Calculated properties

| crystal | space group | functional | result |
|---|---|---|---|
| Cs2MnCl6 | Fm-3m, No. 225 | r2SCAN+U+rVV10 | ρ_calc 3.44 g/cm³; energy above the lowest-energy combination of other phases -46 meV atom⁻¹ |
| MnNi5 | C2/m, No. 12 | r²SCAN | modulus of rigidity 94 GPa; modulus of elasticity 242 GPa |